First-principles data

Q: What does r2SCAN molecular dynamics give for one impact of a neutral 50 eV Ar atom on fluorine-terminated silicon (100) in the 2×1 reconstruction (one F at each end of every dimer) (0° incidence, aimed 0.1 Å from the midpoint of the widest opening between the uppermost atoms, line of flight 1.89 Å from a Si atom lying 1.2 Å beneath the top and 0.15 Å from another Si atom lying 2.5 Å beneath the top, T_slab = 0 K, depths below the topmost host atom (negative above)) (remark: the slab is thin for this impact; one trajectory, not a mean)?
A: The projectile depth at 0.8 fs is -3.39 Å, the projectile depth at 5 fs is -2.74 Å, the projectile depth at 9.2 fs is -2.09 Å, the projectile depth at 13.4 fs is -1.44 Å, the projectile depth at 17.6 fs is -0.79 Å and the projectile depth at 21.8 fs is -0.14 Å.